- CuRbCl$_3$ (100) surface (space group I4/mcm), 14.1-Å-thick slab: DFT (r2SCAN) avg. NN distance r$_{NN}$ 2.469 Å, slab thickness between the outermost nuclei 13.72 Å, shortest nearest-neighbor distance 2.174 Å
- CsIF (space group I4/mmm), (110) surface, 12.3 Å film: hybrid DFT (HSE06) avg. NN distance r$_{NN}$ 2.721 Å, slab thickness between the outermost nuclei 9.867 Å, shortest nearest-neighbor distance 2.614 Å
- SrGaAlSe4 (space group P4/nbm, #125), (1 0 0) surface, d_slab = 15.3 Å: hybrid DFT (HSE06) avg. NN distance r$_{NN}$ 2.517 Å, slab thickness between the outermost nuclei 14.40 Å, shortest nearest-neighbor distance 2.384 Å
- GaCaBa (101) surface (space group P4/nmm), 8.6-Å-thick slab: DFT-PBEsol avg. NN distance r$_{NN}$ 3.210 Å, slab thickness between the outermost nuclei 6.889 Å, shortest nearest-neighbor distance 3.026 Å
- CuNiCo$_2$ (11-20) surface (space group P3m1), 4.9-Å-thick slab: DFT-PBEsol avg. NN distance r$_{NN}$ 2.372 Å, slab thickness between the outermost nuclei 3.640 Å, shortest nearest-neighbor distance 2.342 Å
- bcc Fe (space group Im-3m), (110) surface, 5.9 Å film: DFT-PBEsol avg. NN distance r$_{NN}$ 2.412 Å, slab thickness between the outermost nuclei 3.983 Å, shortest nearest-neighbor distance 2.412 Å
- Zn$_2$MnN$_3$ (110) surface (space group Cmc2$_1$), 9.4-Å-thick slab: DFT-PBEsol (remark: not the ground state) avg. NN distance r$_{NN}$ 1.799 Å, slab thickness between the outermost nuclei 7.906 Å, shortest nearest-neighbor distance 1.661 Å
- Rh$_4$Cr (110) surface (space group I4/m), 4.2-Å-thick slab: DFT-PBEsol avg. NN distance r$_{NN}$ 2.525 Å, slab thickness between the outermost nuclei 3.045 Å, shortest nearest-neighbor distance 2.523 Å
- AlCrF$_6$ (11-20) surface (space group R-3), 7.4-Å-thick slab: hybrid DFT (HSE06) avg. NN distance r$_{NN}$ 1.768 Å, slab thickness between the outermost nuclei 7.954 Å, shortest nearest-neighbor distance 1.645 Å
- NiSi$_2$, (311) film, thickness of about 15 Å, with substitution of the outermost Si by Ge: DFT-PBEsol avg. NN distance r$_{NN}$ 2.291 Å, thickness d from the bottommost to the topmost atom 13.87 Å, substituent–host NN distance in the slab 2.411 Å
- TaInO$_3$ (010) surface (space group C2/m), 8.3-Å-thick slab: DFT-PBEsol avg. NN distance r$_{NN}$ 1.951 Å, slab thickness between the outermost nuclei 8.407 Å, shortest nearest-neighbor distance 1.825 Å
- SrLi$_2$Se$_2$ (11-20) surface (space group P-3m1), 8.6-Å-thick slab: hybrid DFT (HSE06) avg. NN distance r$_{NN}$ 2.616 Å, slab thickness between the outermost nuclei 6.380 Å, shortest nearest-neighbor distance 2.486 Å